Calculated properties

MnGa4 (Im-3m)
functional: r²SCAN
wavelength of the reflectance dip: 680 nm
minimum reflectance of the dip: 43 %

Sc3Pt3Zn2 (P63/mcm)
functional: r²SCAN
wavelength of the reflectance dip: 460 nm
minimum reflectance of the dip: 43 %

HfV2 (I4/mmm, No. 139)
functional: r²SCAN
wavelength of the reflectance dip: 670 nm
minimum reflectance of the dip: 48 %

NaCl-type indium(II) selenide
functional: r²SCAN
wavelength of the reflectance dip: 630 nm
minimum reflectance of the dip: 2 %

rock-salt YbSe (Fm-3m)
functional: r²SCAN+rVV10
wavelength of the reflectance dip: 510 nm
minimum reflectance of the dip: 15 %

MgZrPdAg (F-43m, No. 216)
functional: r²SCAN
wavelength of the reflectance dip: 430 nm
minimum reflectance of the dip: 37 %

Y4In2O (I4/mmm, No. 139)
functional: r²SCAN
wavelength of the reflectance dip: 400 nm
minimum reflectance of the dip: 33 %

TbMnSi (Pnma, No. 62)
functional: r²SCAN
wavelength of the reflectance dip: 610 nm
minimum reflectance of the dip: 43 %

ScPd6Al (P4/mmm)
functional: r²SCAN
wavelength of the reflectance dip: 740 nm
minimum reflectance of the dip: 52 %

BaMgZn2Al (I4mm, No. 107)
functional: r²SCAN
wavelength of the reflectance dip: 470 nm
minimum reflectance of the dip: 52 %

Ti4Mn3Rh (Pmmm, No. 47)
functional: r²SCAN
wavelength of the reflectance dip: 500 nm
minimum reflectance of the dip: 49 %

SrPd4Ag2 (I4/mmm)
functional: r²SCAN
wavelength of the reflectance dip: 460 nm
minimum reflectance of the dip: 42 %